DFT results

| crystal | space group | case | functional | remark | result | measured |
|---|---|---|---|---|---|---|
| amorphous multicomponent oxide with In, Ga and Zn cations in a mole ratio of 1:1:2 | - | O atom (bonded to 1 In, 1 Ga and 2 Zn; 3.36 Å from the defect) at interstitial H (charge -1; as H on metal; nearest metals Zn at 1.7 Å, Ga at 1.7 Å, Zn at 2.9 Å, Zn at 3.0 Å and In at 3.3 Å) | DFT-r2SCAN | such values missed their lab check; a learned potential made the glass; usually not the lowest form at this charge; includes a lasting rearrangement of the glass | oxygen-17 quadrupolar coupling C_Q 4.35 MHz; quadrupole asymmetry parameter η 0.64 | - |
| gas-phase reaction HN(CH3)2 + Si(OH)(OSiH3)3 → H2O + Si(OSiH3)3(N(CH3)2) | - | second reactant: a molecular model of a lone silanol; surface modeled: silica | PW6B95-D3(BJ)//ωB97X-D3(BJ) | not checked against measurements | H(TS) − ΣH(isolated starting reactants) at 298 K for step 1 of 2 on the singlet path 86.5 kJ mol⁻¹ | - |
| MoP | P-6m2 | freestanding (10-10) thin film (t = 3.08 nm), 22 atomic layers, unlike faces with the top one P-terminated, 300 K, current along [0001] | PBEsol + non-self-consistent spin-orbit coupling on rescaled r2SCAN geometries | not checked against measurements | ballistic conductance per unit width G/W 22.8 G₀/nm; G_ballistic/A 0.576 ×10¹⁵ S/m²; per-area ballistic conductance ratio (G/A)/(G/A)_bulk 0.761; σ/σ_bulk in the constant relaxation time approximation with τ = τ_bulk 0.562 | - |
| amorphous indium-gallium oxide (3:1 In:Ga) | - | O atom (bonded to 2 In and 1 Ga; 2.58 Å from the defect) at an O vacancy (charge +2; the missing O was bonded to 2 In and 2 Ga; nearest metals In at 2.2 Å, Ga at 2.4 Å, In at 2.5 Å, Ga at 2.6 Å and Ga at 3.4 Å) | DFT-r2SCAN | not checked against measurements; a learned potential made the glass; includes a lasting rearrangement of the glass; without the cell's charged background, about 0.2 eV higher per unit of positive charge; with the core hole its sign may differ | ΔEB(O 1s, initial state) with respect to the pristine-film O average 0.23 eV; O 1s binding energy shift without final-state effects, relative to the same atom in the absence of the defect 0.40 eV | - |
| freestanding (111)-oriented monoclinic HfO2 (P21/c) thin film with a thickness of 2 cation layers | - | bare | r2SCAN+rVV10 | not checked against measurements | mean cation q_Bader (cation layer 1 from the surface, two-face average) 2.62 e | - |
| β-Si3N4 | - | interstitial H (H(i)), charge 0, spin 1/2, about C3h symmetry, nucleus: H with 3 N at 2.43 to 2.44 Å and 3 Si at 2.68 to 2.69 Å, part of the defect and with the most spin | DFT-HSE06 | this charge is never the stable one | isotropic ¹H HFCC a_iso 1375 MHz; T(¹H) (A∥ = A_iso + 2T) 1.20 MHz; ∫(ρ↑ − ρ↓) dV over the atom's Voronoi cell 0.813 electrons; site-projected net spin of s character (PAW sphere) 0.368 electrons | - |
| SiH2F(a) → SiH2(a) + F(a) on the Si-terminated (10-12) face of NbSi2 | - | - | r2SCAN+rVV10//rev-vdW-DF2 | the same calculation in rev-vdW-DF2 missed its lab check; the surface itself rearranges | intrinsic activation energy of the surface step, from the adsorbed reactant 0.41 eV | - |
| Ru | P63/mmc | (10-12) surface plane, unreconstructed, terrace ending in a close pair of planes, vicinal to (10-11), lowest-energy edge termination in PBEsol, whose least coordinated atom is Ru with 7 neighbours | DFT-PBEsol | not checked against measurements | electron work function 4.69 eV | Ru (hcp, P63/mmc): work function = 4.71 eV (298 K) |
| clean Mo(110) | - | reaction MoCl5 → MoCl4* + Cl* at a full inhibitor layer of trimethoxy(phenyl)silane (bound by SiPh(OMe)3 → SiC9H13O3* + ½ H2; 1.3 per nm²), 1.54 nm² cell, gas at 10 Pa | transition-state theory on optB88-vdW//r2SCAN+rVV10 | not checked against measurements; an upper limit; other bonds change too; with estimated vibrations | log10 of the net turnover frequency in s⁻¹ at 250 °C, neglecting competing reactions 4.1; log10 of the net turnover frequency in s⁻¹ at 400 °C, neglecting competing reactions 4.1; log10 of the net turnover frequency in s⁻¹ at 550 °C, neglecting competing reactions 4.0 | - |
| a-Si2N2O (NH2: 1.7 nm⁻², OH: 3.4 nm⁻², NH: 3.4 nm⁻²) | - | reaction N-H* + Si2H6 → N-SiH2(SiH3)* + H2, 1.18 nm² cell | r2SCAN+rVV10 | one patch of a glass that a learned potential made; the slab has a lower form | transition-state Bader charge of the reacting N atom -1.72 e; transition-state Bader charge of the reacting Si atom 1.63 e | - |
| H atom transfer from adsorbed SiH2N(CH3)2 to the Si-terminated C54-TiSi2(111) surface, leaving SiHN(CH3)2* | - | - | RPBE//rev-vdW-DF2 | not checked against measurements | ΔE_rxn (species adsorbed separately) -0.01 eV | - |
| gaseous GeF4(PH3) | - | name: tetrafluoro(phosphine)germanium | ωB97M-V//ωB97X-D3(BJ) | - | Ge 4s AO contribution to the excess-electron MO (fragmented anion) 38 %; F 2p AO contribution to the excess-electron MO (fragmented anion) 35 %; Ge 4p AO contribution to the excess-electron MO (fragmented anion) 20 %; contribution from outside the free atoms' occupied shells to the added electron's orbital in the fragmented anion 5 %; RMS radius of the excess-electron orbital in the fragmented anion 1.7 Å | - |
| TiO2 (anatase, 8 f.u.) with Ti partially replaced by 1 Y and 1 Ta | - | lowest arrangement found, stress-free, space group P1, the ideal anatase cell's axes a ≤ b, single domain at 0 K and fixed strain | r2SCAN+rVV10 with PBEsol's Born charges and ε∞ | this method missed its lab check; the cell is polar, so this may be a frozen ferroelectric's response | smallest eigenvalue of the static dielectric tensor 21.5; intermediate principal static dielectric constant 53.0; maximum principal static relative permittivity 58.9 | - |
| thermal ALD of NiSi on Ni/Si-terminated NiSi(111) from NiCp(NO), then SiH4, then H2 | - | doses: 10 Pa for 2 s then 100 Pa for 10 s then 100 Pa for 10 s, with 5 s purges | a mean-field microkinetic model on r2SCAN+rVV10//rev-vdW-DF2 (worse than guessing on published processes) | this model missed its lab check; the model has no sink for the precursor's carbon, so any that stays limits growth; saturation is unsure, as dense layers rebuild the surface; no growth of NiSi, with solid Si3N4 favoured; that may be false, as this functional puts deposition too far uphill; not yet steady | net Ni atom uptake per ALD cycle at 100 °C 0.00 atoms/nm²; net Si atom uptake per ALD cycle at 100 °C 0.00 atoms/nm² | - |
| diffusion of subsurface S toward the Al/Sc-terminated Al3Sc(111) surface | - | 1.1 S atoms/nm², from its most stable site 2.15 to 4.3 Å deep to that up to 2.15 Å deep | r2SCAN+rVV10 + harmonic transition-state theory on rescaled rev-vdW-DF2 geometries and vibrations | not checked against measurements; metastable, as a structure with a displaced host atom lies over 1 eV lower; the saddle leads to a state with a displaced host atom | log₁₀[k(200 °C)/s⁻¹] 9.9; log₁₀[k(300 °C)/s⁻¹] 10.4; log₁₀[k(400 °C)/s⁻¹] 10.8 | - |
| m-phase ZrO2(010) film between TiN(001) contacts with 5.5 added oxygen atoms per square nanometer | - | N atom (bonded to 4 Ti at 1.98 to 2.18 Å; 2.2 Å from the defect's centre; in the electrode's outer plane) at a Ti vacancy (in the electrode's outer plane) in a stack | LAK ΔSCF on r2SCAN geometries | atoms' shifts narrowly missed their lab check; one small model of the interface; includes a wider rearrangement of the stack; atoms move off their sites | binding energy of the nitrogen 1s core level from the Fermi energy, calibrated using one experimental line 395.91 eV; N 1s core-level shift relative to the mean binding energy inside the defect-free electrode -1.21 eV | - |